{"formula": "Si", "case": "complex of the vacancy and an Al substitutional, charge -2, spin 1/2, about C2h symmetry, nucleus: Si with 4 Si at 2.34 to 2.37 Å, 2.36 Å from the atom with the most spin, mean of 4 alike", "xc": "DD-PBE0 on HSE06 geometries", "remark": "the isotropic part lacks core polarization", "isotropic hyperfine constant a(²⁹Si) [MHz]": -3.56, "silicon-29 dipolar hyperfine coupling constant (A∥ − A_iso)/2 [MHz]": -2.69}
{"formula": "gas-phase reaction PdCl2(cod) → PdCl2 + cod", "case": "cod: 1,5-cyclooctadiene", "xc": "ωB97M-V//PBE0-D3(BJ)", "remark": "not checked against measurements; unsure, as CCSD(T) disagrees; spin-orbit coupling is treated only roughly", "ΔH_diss(298 K) of the bond [kJ/mol]": 263.3, "reaction Gibbs free energy at 298 K and 1 bar [kJ/mol]": 205, "reaction Gibbs free energy at 500 K and 1 bar [kJ/mol]": 166, "reaction Gibbs free energy at 700 K and 1 bar [kJ/mol]": 128}
{"formula": "monoclinic HfO2", "sg": "P21/c", "case": "interstitial Co, charge +3, spin 1, about Ci symmetry, nucleus: O with 4 Hf at 2.15 to 2.27 Å, 2.58 Å from the atom with the most spin, mean of 2 alike", "xc": "r2SCAN on HSE06 geometries", "remark": "the sign means little, as η is near 1", "¹⁷O quadrupole coupling constant [MHz]": 1.50}
{"formula": "bare TiN (100) substrate", "case": "C atom (bonded to H, C and N, and to Ti of the surface; one of 2 alike) of intact adsorbed pyridine, 0.86 nm⁻² coverage", "xc": "PBEsol ΔSCF on r2SCAN+rVV10 geometries", "remark": "its lab check passed, but had no case like this", "C 1s BE (vs. EF, one-point calibration to experiment) [eV]": 285.03}
{"formula": "indium-doped wurtzite AlN (16.7% of cation sites)", "case": "(0001) thin film under -2% biaxial strain, one quasirandom Al₄₀In₈N₄₈ supercell, monodomain state", "xc": "DFT-PBEsol", "remark": "not checked against measurements", "piezoelectric coefficient e33 [C/m2]": 1.08, "piezoelectric coefficient e31 [C/m2]": -0.73, "piezoelectric coefficient e15 [C/m2]": -0.51, "e31,eff of a substrate-clamped thin film [C/m2]": -1.03}
{"formula": "a-InGaZnO₄ (cooling rate 3 K/ps)", "case": "O atom (bonded to 2 In, 1 Ga and 1 Zn; 3.03 Å from the defect) at interstitial H (charge -1; as H on metal; nearest metals Zn at 1.5 Å, Ga at 2.5 Å, Ga at 2.7 Å, In at 2.9 Å and Ga at 3.0 Å)", "xc": "HSE06 on r2SCAN geometries", "remark": "such values missed their lab check; a learned potential made the glass; usually not the lowest form at this charge; includes a lasting rearrangement of the glass", "C_Q(¹⁷O) [MHz]": 2.79}
{"formula": "CuAu-I ordered InGaAs2", "sg": "P-4m2", "case": "C on As's site, In and Ga in alternate (001) planes (the real alloy is mostly random), charge -1, C2v symmetry, local vibrational mode: the 3rd highest of 3", "xc": "DFT-r2SCAN", "KE(defect C)/KE(mode)": 0.96, "tilt of the defect C atom's oscillation direction away from the c-axis [degrees]": 90}
{"formula": "CN adsorbed on the N termination of epsilon-TaN(10-11)", "xc": "rev-vdW-DF2", "adsorbate net charge from Bader charge analysis [e]": -1.40, "work function change upon adsorption at one adsorbate per 1.12 nm² [eV]": 0.23, "highest harmonic vibrational frequency of the adsorbate [1/cm]": 1400}
{"formula": "Ru", "sg": "P6₃/mmc", "case": "free-standing (0001) nanofilm (thickness 0.64 nm), thickness: 3 atomic layers, top-side adsorbate: ordered O at 7.9 atoms/nm², temperature: 300 K, transport direction: [1-100]", "xc": "RPBE on rescaled r2SCAN geometries", "remark": "not checked against measurements", "ballistic-limit G/W (chemical potential shift Δμ = -0.2 eV) [G₀/nm]": 11.1, "ballistic-limit G/W (chemical potential shift Δμ = -0.1 eV) [G₀/nm]": 11.2, "ballistic-limit G/W (chemical potential shift Δμ = +0.1 eV) [G₀/nm]": 11.2, "ballistic-limit G/W (chemical potential shift Δμ = +0.2 eV) [G₀/nm]": 10.2}
{"formula": "cubic Y2O3", "sg": "Ia-3", "case": "Si on O's site", "xc": "DD-RSH-CAM", "remark": "an unsure finite-size correction; the host's gap may be too wide", "trap level Et − Ev (6+/5+) [eV]": 3.09, "trap depth Ec − Et (6+/5+) [eV]": 3.99}
{"formula": "isolated neutral Cl–Te atom pair", "case": "lowest electronic state found, classical scattering, repulsive part of the potential, Cl projectile on a stationary Te target, lab-frame energy", "xc": "scalar-relativistic r2SCAN", "remark": "not checked against measurements", "nuclear stopping cross section at 128 eV [eV Å²]": 200, "nuclear stopping cross section at 383 eV [eV Å²]": 356, "nuclear stopping cross section at 1278 eV [eV Å²]": 602, "nuclear stopping cross section at 3833 eV [eV Å²]": 870}
{"formula": "isolated neutral Ne–Zn atom pair", "case": "collision: head-on, energy: CM frame, electronic state: lowest found", "xc": "scalar-relativistic PBE0", "remark": "not checked against measurements", "r_min at 1 eV [Å]": 1.994, "r_min at 3 eV [Å]": 1.647, "r_min at 10 eV [Å]": 1.334, "r_min at 30 eV [Å]": 1.095, "r_min at 100 eV [Å]": 0.852, "r_min at 300 eV [Å]": 0.622}